Formula; Case; Method; Result
clean GaN(0001̄)-(2×2) surface with Ga adatoms; "reaction H2O(g) → OH* + H* (dissociative adsorption; OH goes to the Ga adatom and H to the N rest atom) at an adatom and the nearest rest atom (bare Ga and bare N), 1.05 nm² cell"; r2SCAN+rVV10; change in the product's energy relative to the separated reactants on including ZPE 0.10 eV
(2×1)-reconstructed Si(100) carrying one H on every dimer atom; etch step (*Si)2(*SiH)SiH + H(g) → (*Si)(*SiH)SiH2 + *Si• (H• breaking the Si-Si back bond), 1.18 nm² cell; r2SCAN+rVV10; zero-point correction to ΔEr, infinitely separated reactants to product 0.19 eV